Computed values

compound & space group & system & method & remark & result \\
\hline
hexagonal Y$_5$Ge$_3$ & P6$_3$/mcm & Y-site Sc (8-fold site), 1 of 20 replaced & r2SCAN & - & density of states within about 0.4 eV of the Fermi level 0.542 states/eV per atom \\
monoclinic InAl$_3$N$_4$ & P2$_1$ & - & GW (G0W0 from r2SCAN) & - & theoretical widest gap near the Fermi level 4.007 eV; theoretical gap between filled and empty levels 4.007 eV \\
Nd2Al2SiGe3 & P3m1 & - & PBEsol & - & formation energy -0.55 eV per atom \\
monoclinic TaNbO$_5$ & Cc & neutral O-site vacancy (site 5 of 5), 28-site supercell & HSE06 & doubtful: two programs disagree under PBEsol & theoretical widest gap near the Fermi level 2.650 eV; net spin moment of the cell 2 μB \\
trigonal Ru$_3$CuAl$_2$(11$\bar{2}$0) surface & P$\bar{3}$m1 & 4.2 Å thick film & SevenNet-0 (machine-learned potential) & - & surface energy 1.64 J/m² \\
monoclinic Y$_8$P$_4$Se$_3$ & C2/m & neutral P-site vacancy (site 2 of 3), 30-atom simulation cell, with respect to the elemental phases & MACE-MPA-0 (machine-learned potential) & - & formation energy 3.96 eV \\
Hf3Zr2CN4 & I4/mmm & (110) surface, 4.5 Å film & HSE12s & - & work function 2.70 eV \\
orthorhombic Mg$_3$HgS$_4$ & Pmn2$_1$ & Mg-site Ag (site 2 of 2), 1 of 12 replaced & HSE06 & - & theoretical widest gap near the Fermi level 2.181 eV; theoretical gap between filled and empty levels 0.644 eV; net spin moment of the cell 1 μB; largest spin moment on one atom 0.232 μB \\
orthorhombic VNiGe(001) surface & Pnma & 3.5 Å thick film & LDA (VWN) & doubtful: it includes the strain energy of another functional's geometry & surface energy 2.15 J/m² \\
NbWSe2Te2 & Cm & Bi substituting for Se (site 1 of 4), 6.25% Bi & HISS & - & density of states within about 0.4 eV of the Fermi level 0.357 states/eV per atom \\
M-GdTaO$_4$ & - & Gd-site Eu, 1 of 4 replaced & PBEsol & - & lattice constant a 7.001 Å; lattice constant b 11.01 Å; lattice constant c 5.068 Å; mean distance from the doped site to its 8 nearest neighbours 2.393 Å; change in volume per atom 0.170 % \\
triclinic ZrTi$_2$Nb$_3$Ni$_9$ & P1 & - & MACE-MPA-0 (machine-learned potential) & - & formation energy -0.22 eV per atom \\
orthorhombic V$_5$Ga$_2$Si & Fmmm & neutral Si-on-Ga antisite defect, 32-atom simulation cell, with respect to the elemental phases & HSE06 & doubtful: it includes the strain energy of another functional's geometry & formation energy -1.22 eV \\
YCoAl2 & Cmcm & - & HSE06 & - & density of states within about 0.2 eV of the Fermi level 0.560 states/eV per atom \\
Li4Rb3KTe4 & I4mm & - & PET-OMat-S (machine-learned potential) & - & shear modulus (Hill average) 10.75 GPa; Young's modulus (Hill average) 26.86 GPa; highest zone-centre vibration of the computed cell 309.8 cm⁻¹; energy of mixing from RbLiTe and KLiTe in the P4/nmm structure 1.881 meV/atom; Poisson's ratio (Hill average) 0.249; longitudinal speed of sound in a polycrystal 3.006 km/s \\
monoclinic Ca$_4$MnHgO$_6$ & C2/m & - & r2SCAN & - & electron effective mass 0.56 electron masses \\
monoclinic TiVO$_4$(001) surface & P2$_1$/m & 17.9 Å thick film & r2SCAN & - & surface energy 0.83 J/m² \\
orthorhombic ScZr$_4$In(010) surface & Cmmm & 21.2 Å thick film & r2SCAN & - & surface energy 1.98 J/m² \\
rhombohedral IrCo$_2$Al$_4$(0001) surface & R$\bar{3}$m & 12.9 Å thick film & HSE06 & doubtful: it includes the strain energy of another functional's geometry & surface energy 1.92 J/m² \\
tetragonal SrMgHfPt$_2$ & I$\bar{4}$m2 & Pt-site Au, 1 of 10 replaced & PBEsol & - & density of states within about 0.4 eV of the Fermi level 0.702 states/eV per atom \\
orthorhombic Cu$_5$NiSn$_2$ & Pmm2 & - & MACE-MPA-0 (machine-learned potential) & - & volume 14.1 Å³ per atom \\
tetragonal WMoSi$_2$(110) surface & P4mm & 8.9 Å thick film & r2SCAN & - & density of states within about 0.2 eV of the Fermi level 0.449 states/eV per atom \\
monoclinic HfGe$_3$O$_8$ & P2/m & - & HSE06 & - & theoretical widest gap near the Fermi level 3.435 eV; theoretical gap between filled and empty levels 3.435 eV \\
hexagonal Zr$_5$Sn$_3$C & P6$_3$/mcm & Sn-site Pb, 1 of 12 replaced & r2SCAN+rVV10+SOC & - & density of states within about 0.4 eV of the Fermi level 0.521 states/eV per atom \\